[MS0] Ti4C2SnPb (P2/m): ΔEf = -0.66 eV atom⁻¹
[SevenNet-l3i5 (machine-learned potential)] V3Cr2 (R-3m): ΔEf = -0.11 eV atom⁻¹
[optB88-vdW] La4PdCuZn2 (P-6m2) (remark: doubtful: it includes the strain energy of another functional's geometry): ΔEf = -0.34 eV atom⁻¹
[BLYP] ordered Ti2In0.5Ga0.5 (C2/m) (remark: doubtful: it includes the strain energy of another functional's geometry): ΔEf = -0.14 eV atom⁻¹
[PET-OMAD-S (machine-learned potential)] Sn3Se4 (C2/m): ΔEf = -0.38 eV atom⁻¹
[DFT-HSE06] Co4Pt5In (P4/mmm) (remark: doubtful: it includes the strain energy of another functional's geometry): ΔEf = -0.44 eV atom⁻¹
[LAK] CSe2 (Pbcn) (remark: doubtful: it includes the strain energy of another functional's geometry): ΔEf = 0.64 eV atom⁻¹
[DFT-PBEsol] BaAgInGa2 (Imm2): ΔEf = -0.39 eV atom⁻¹
[DFT-HSE06] MnTaSe3 (P21/m) (remark: doubtful: it includes the strain energy of another functional's geometry): ΔEf = -0.79 eV atom⁻¹
[vdW-DF2] SrHfS3 (R-3) (remark: doubtful: it includes the strain energy of another functional's geometry): ΔEf = -2.10 eV atom⁻¹
[DFT-PBEsol] NaCu2LaP2 (P-3m1): ΔEf = -0.73 eV atom⁻¹
[BEEF-vdW] Pt5NiGeSi2 (I-4m2): ΔEf = -0.52 eV atom⁻¹
[DFT-r2SCAN] YCuO3 (Pm-3m): ΔEf = -2.11 eV atom⁻¹
[DFT-HSE06] Al3B2As5 (Imm2): ΔEf = -0.27 eV atom⁻¹
[SevenNet-l3i5 (machine-learned potential)] FeCo4Pt6Ni (Pmm2): ΔEf = -0.12 eV atom⁻¹
[MACE-MPA-0 (machine-learned potential)] Au4TeSe5 (I4/m): ΔEf = 0.04 eV atom⁻¹
[PET-OMat-S (machine-learned potential)] RuCo4Al5 (P4/mmm): ΔEf = -0.61 eV atom⁻¹
[SOGGA11] Ta4RhIn (I422): ΔEf = 0.09 eV atom⁻¹
[DFT-r2SCAN] WRh4Al3 (I4/mmm): ΔEf = -0.71 eV atom⁻¹
[WC] LiCrSe2 (R-3m): ΔEf = -0.82 eV atom⁻¹
[DFT-r2SCAN] ordered SrRhGe0.5Si0.5 (P4mm): ΔEf = -0.81 eV atom⁻¹
[DFT (LDA)] Hf3Se4Te2 (C2/m) (remark: doubtful: it includes the strain energy of another functional's geometry): ΔEf = -1.14 eV atom⁻¹
[DFT-r2SCAN] In3Al2N2As3 (Imm2): ΔEf = -0.30 eV atom⁻¹
[GAM] Ba2Ag4Sn3P (P-4m2): ΔEf = -0.05 eV atom⁻¹
[MACE-MPA-0 (machine-learned potential)] PbCaSn2O6 (P4/mmm): ΔEf = -1.87 eV atom⁻¹
[DFT-r2SCAN] ordered Mg0.5Hg0.5SnP2 (I-4): ΔEf = -0.21 eV atom⁻¹
[PET-MAD-S 1.6 (machine-learned potential)] MgYCu4 (F-43m): ΔEf = -0.23 eV atom⁻¹
[DFT-r2SCAN] C3H9Br2ITe (C2/c): ΔEf = -0.24 eV atom⁻¹
[DFT-HSE06] Ba4MnCuSi6 (Fmm2) (remark: not the ground state): ΔEf = -0.41 eV atom⁻¹
[DFT-PBEsol] Nb3VCrN5 (R3m): ΔEf = -1.02 eV atom⁻¹
[vdW-DF3-opt1] Hf2N2Se (P-3m1): ΔEf = -1.87 eV atom⁻¹
[mBEEF] Ga4NP2As (P3m1) (remark: doubtful: it includes the strain energy of another functional's geometry): ΔEf = -0.27 eV atom⁻¹